## monoclinic ordered W0.375Mo0.625 (space group C2, No. 5), +2.4% biaxial (001) strain at constant perpendicular cell length
DFT (r2SCAN) results
remark: doubtful
elastic strain energy: 34.89 meV per atom

## SnGeSe4 (space group P2/m), +1% uniaxial strain along [001]
DFT (LDA) results
elastic strain energy: 0.709 meV per atom
axial stress under uniaxial loading (tensile positive): 0.884 GPa

## trigonal Ti2Sn3S5Se5 (space group P3m1, No. 156), (0001) biaxial strain, ε = -1.5%
PBE+D3(BJ) results
elastic strain energy: 4.607 meV per atom
mean in-plane stress σ∥ (positive = tensile): -2.123 GPa

## monoclinic Al4SbPAs2 (space group Pm, No. 6), -3% biaxial (001) strain at constant perpendicular cell length
GFN1-xTB (tight binding) results
elastic strain energy: 19.70 meV per atom
mean in-plane stress σ∥ (positive = tensile): -4.705 GPa

## monoclinic ordered MoS1.75Se0.25 (space group Cm, No. 8), (100) biaxial strain, ε = +1.6%
GFN1-xTB (tight binding) results
remark: doubtful: it relaxed to a cell whose proportions differ from the given one's by over 8%
elastic strain energy: 5.180 meV per atom
mean in-plane stress σ∥ (positive = tensile): 2.775 GPa

## In2GaAsSb2 (space group Imm2), +2.25% uniaxial strain along [010]
DFT-PBE results
elastic strain energy: 3.085 meV per atom
axial stress under uniaxial loading (tensile positive): 1.391 GPa

## monoclinic BaSnP2O8 (space group C2/m, No. 12), +2.4% strain applied along the [001] axis
DFT-PBEsol results
elastic strain energy: 2.645 meV per atom
axial stress under uniaxial loading (tensile positive): 2.500 GPa

## 2H delafossite CuInO2, (0001) biaxial strain, ε = +2.4%
PET-OMAD-S+D3(BJ) (machine-learned potential) results
elastic strain energy: 9.207 meV per atom
mean in-plane stress σ∥ (positive = tensile): 4.420 GPa

## monoclinic ScGaAl2N4 (space group Cm, No. 8), (010) biaxial strain, ε = +2.4%
DFT-PBE results
elastic strain energy: 13.60 meV per atom
mean in-plane stress σ∥ (positive = tensile): 7.671 GPa

## In3AlN4 (space group C2/m), +2% uniaxial strain along [001]
GFN1-xTB (tight binding) results
elastic strain energy: 4.221 meV per atom
axial stress under uniaxial loading (tensile positive): 4.424 GPa

## hexagonal SiO2 (space group P6_222, No. 180), +3% biaxial (11-20) strain at constant perpendicular cell length
BKS (force field) results
elastic strain energy: 29.11 meV per atom
mean in-plane stress σ∥ (positive = tensile): 10.73 GPa

## rhombohedral ordered MnS0.5Te0.5 (space group R-3m, No. 166), uniaxial [0001] strain of +2.4%, laterally clamped
PET-OMat-S (machine-learned potential) results
elastic strain energy: 3.722 meV per atom
axial stress under uniaxial loading (tensile positive): 2.442 GPa